Calculated properties

Compound, Symmetry, Method, Calculated band gap [eV]
orthorhombic K1 Na1 Se3, "Cmc21, orthorhombic", hybrid DFT (HSE06), 1.6
NaPbSeBr, P4/nmm, hybrid DFT (HSE06), 1.6